Calculated properties

According to ωB97M-V//ωB97X-D3(BJ), gaseous GeCl (name: chlorogermylidyne radical) has a Ge 4p AO contribution to the ionized MO (vertical ionization) of 86 %, a Cl 3p AO contribution to the ionized MO (vertical ionization) of 10 %, a proportion of the orbital losing an electron on vertical ionization that is not described by the free atoms' occupied shells of 4 % and an rms radius of the hole orbital for vertical ionization of 1.7 Å.
According to scalar-relativistic CCSD(T), an isolated Cr⁰–Kr⁰ atom pair (lowest electronic state found, relative to the separate atoms) (remark: not checked against measurements) has an interaction energy at a separation of 0.4 Å of 2789.8 eV, an interaction energy at a separation of 0.45 Å of 1965.8 eV, an interaction energy at a separation of 0.5 Å of 1434.4 eV, an interaction energy at a separation of 0.6 Å of 825.8 eV, an interaction energy at a separation of 0.7 Å of 500.9 eV and an interaction energy at a separation of 0.8 Å of 309.1 eV.